First-principles data

GGA-PBEsol gives Rh₂CoNiAl₄ [#123] a volume of 12 Å³/atom.

LAK predicts that Pb₃ZrSn₂O₉ [#38] has a theoretical band gap of 3.5 eV.

GGA-PBEsol gives a (112̄0) slab of ScGaN₂ [#156] (t_film = 6.7 Å) a surface energy of 1.5 J/m2.

PET-OMat-S (machine-learned potential) gives PtNiGeSi [#11] a shear modulus (Hill average) of 57.58 GPa and a Young's modulus (Hill average) of 152.7 GPa.